Task: estimate the rev-vdW-DF2 result for an ordered monolayer of the phosphonic acid C11H26NO3P (R-PO(OH)2 → RPO3H* + H*, R = 11-aminoundecyl, H* on a surface anion) on clean wz-ZnO(10-10) surface (areal density 2.39 nm⁻², 2-molecule supercell) (remark: this kind of calculation missed its lab check; such tilts were far too large; protons moved, so the layer isn't quite the equation's product).
Answer: mean polar angle of the tail axes w.r.t. the surface normal 63.5 degrees

Task: estimate the r²SCAN-D4//ωB97X-D3(BJ) result for PH2(NiPr2) → PH(NiPr2) + H (gas phase) (remark: not checked against measurements).
Answer: 0 K bond dissociation energy 2.92 eV

Task: estimate the HSE06 ΔSCF on r²SCAN geometries result for an O atom (neighbours Zn at 2.03 Å (which has 5 O), In at 2.05 Å (4 O), In at 2.11 Å (4 O); 2.75 Å from the defect) at an O vacancy holding two H (charge 0; as two H on metals; the missing O was bonded to 4 In; nearest metals In at 2.1 Å, In at 2.2 Å, In at 2.3 Å, In at 2.4 Å and Ga at 3.2 Å) in non-crystalline In–Ga–Zn oxide with [In]:[Ga]:[Zn] = 4:1:1 (remark: not checked against measurements; a learned potential made the glass).
Answer: O 1s binding energy relative to the average for oxygen in the defect-free film -0.09 eV

Q: What does PBEsol give for (Mg, Ti) co-doped layered hexagonal AlN with 8.33% Mg and 8.33% Ti on the cation sites, layers held flat (εxx = εyy = -2% referred to the wurtzite phase's (0001) plane, one SQS realization, Al40Mg4Ti4N48) (remark: not checked against measurements)?
A: The relative energy (wurtzite film = 0) is 438.0 meV per formula unit.